AlNiMo [P-6m2] | PBEsol | C12 178.0 GPa | C13 157.0 GPa | C33 234.1 GPa | C44 68.97 GPa | largest local magnetic moment (spin contribution) 0.141 μB | Hill-averaged Poisson ratio 0.366